DFT results

We ran r2SCAN+rVV10 on the reaction Nb-O + CH3OH → Nb-OCH3 + H-O of one molecule with one Nb-O bond in amorphous Nb2O5 (at one 2.05 Å bond picked for a low transition state, with the attacked Nb bonded to 6 O, and the leaving O to 2 Nb at an angle of 135° to the bond, in the product) (remark: a learned potential made the glass; the attacked bond doesn't fully break) and found that its distance of the departing oxygen atom from the attacked niobium atom is 2.25 angstrom, its Nb–O distance (attacked atom to the molecule's O) is 1.95 angstrom, its separation between the incoming molecule's O and the transferred H is 2.23 angstrom and its distance between the leaving O and the transferred H is 0.97 angstrom.